Computed values

According to DD-PBE0 on HSE06 geometries, interstitial cadmium in c-silicon (charge +1, spin 1/2, about Td symmetry, nucleus: Si with 4 Si at 2.34 to 2.47 Å and 1 Cd at 2.54 Å, 2.54 Å from the atom with the most spin, mean of 4 alike) (remark: this charge is never the stable one; probably depends on the cell's size; the isotropic part lacks core polarization) has a ²⁹Si isotropic hyperfine coupling constant of -55.4 MHz and an axial spin-dipolar term b of the ²⁹Si A-tensor (A∥ = a<sub>iso</sub> + 2b) of 0.65 MHz.
At the hybrid DFT (HSE06) level, interstitial tantalum in 4H-silicon carbide (P6<sub>3</sub>mc) (4H polytype, charge 0, spin 1/2, about C3v symmetry, nucleus: Si with 4 C at 1.87 to 1.89 Å, 3.68 Å from the atom with the most spin, mean of 3 alike) (remark: the isotropic part lacks core polarization) shows a ²⁹Si isotropic hyperfine coupling constant of -8.82 MHz and an axial spin-dipolar term b of the ²⁹Si A-tensor (A∥ = a<sub>iso</sub> + 2b) of -0.91 MHz.